{"compound": "PtSSe", "space_group": "C2/m", "system": "+2.4% biaxial strain in (100), no Poisson relaxation", "method": "HSE06+D3(BJ)", "remark": "without LO-TO splitting", "top zone-centre optical mode [1/cm]": 347}
{"compound": "Ga₃AlSbAs₃", "space_group": "Pm", "method": "MACE-MPA-0 (machine-learned potential)", "remark": "without LO-TO splitting", "top zone-centre optical mode [1/cm]": 312}
{"compound": "strontium platinum oxide (SrPtO₃)", "space_group": "P6₃mc", "system": "with the lattice vectors of SrNiO₃", "method": "PBEsol", "remark": "without LO-TO splitting", "top zone-centre optical mode [1/cm]": 680}
{"compound": "indium gallium aluminum arsenide (In₂Ga₂AlAs₅)", "space_group": "R3m", "method": "PBEsol", "remark": "without LO-TO splitting", "top zone-centre optical mode [1/cm]": 356}